First-principles data

According to DFT (PBEsol), VLi6Br8 [#225] has a total magnetic moment per atom of 0.20 μB per atom. According to DFT (PBEsol), InAgI4 [#10] has a calculated band-gap energy of 0.47 eV. According to hybrid DFT (HSE06), the Pb3Se2Te (010) surface [#11] (4.4 Å thick) has an electron affinity (EA) of 3.22 eV. At the revPBE level, the ordered NiGe0.5Si0.5 (010) surface [#26] (16.9 Å thick) shows a work function Φ of 3.99 eV.